First-principles data

r2SCAN run on Cd4HgTe5 in Imm2, +1.5% uniaxial strain along [100], other dimensions held finished: harmonic mean of the directional hole effective masses = 0.160 mₑ, strain energy = 1.288 meV atom⁻¹, uniaxial stress (tension positive) = 0.924 GPa
r2SCAN+D3(BJ) run on AlIn3O6 in Cm finished: harmonic mean of the directional hole effective masses = 1.452 mₑ
PBE run on beta-yttrium disilicate finished: harmonic mean of the directional hole effective masses = 2.529 mₑ
LDA run on Sn2HfS6 in P-3m1 (remark: doubtful) finished: harmonic mean of the directional hole effective masses = 0.799 mₑ
PBEsol run on Ba2SrF6 in #164, +1.12% shear strain between [0001] and [11-20] (remark: doubtful) finished: harmonic mean of the directional hole effective masses = 5.445 mₑ
LDA (VWN) run on ordered PbS0.5Se0.5, 2D slab, +2% biaxial strain in its plane (remark: doubtful) finished: harmonic mean of the directional hole effective masses = 0.212 mₑ
SCAN run on ZrTiSr2O6 in #123 (remark: doubtful) finished: harmonic mean of the directional hole effective masses = 1.291 mₑ
PBEsol+D3(BJ) run on ordered GaSe0.5S0.5 in #186, -1.5% biaxial strain in the (0001) plane, other dimensions held finished: harmonic mean of the directional hole effective masses = 0.301 mₑ, strain energy = 4.933 meV atom⁻¹, average in-plane stress (tensile positive) = -2.260 GPa
PBEsol+D3 run on lithium formate monohydrate (LiCH3O3), -1.5% biaxial strain in the (001) plane, other dimensions held (remark: doubtful) finished: harmonic mean of the directional hole effective masses = 4.849 mₑ
PBE+D3(BJ)-ATM run on InSc3N4 in P-6m2 finished: harmonic mean of the directional hole effective masses = 0.287 mₑ
PBEsol run on HgAgSbS3 in #9, on the lattice of AgHgAsS3 finished: harmonic mean of the directional hole effective masses = 0.485 mₑ
PBE+D3 run on Mg4ZnO5 in Immm finished: harmonic mean of the directional hole effective masses = 2.181 mₑ
PBEsol run on ordered SnSe0.5Te0.5, 2D slab, +3% biaxial strain in its plane (remark: doubtful: the k-points may have missed a band edge, or a crossing of bands) finished: harmonic mean of the directional hole effective masses = 0.085 mₑ
LDA run on rock-salt magnesium oxide, +1.6% biaxial strain in the (001) plane finished: harmonic mean of the directional hole effective masses = 0.828 mₑ, strain energy = 4.999 meV atom⁻¹, average in-plane stress (tensile positive) = 5.276 GPa
PBE+D3(BJ) run on beta-bismuth monoiodide, +1.5% biaxial strain in the (001) plane (remark: doubtful) finished: harmonic mean of the directional hole effective masses = 0.569 mₑ
PBEsol+D3(BJ) run on Li2CdSiS4 in I-4 finished: harmonic mean of the directional hole effective masses = 1.258 mₑ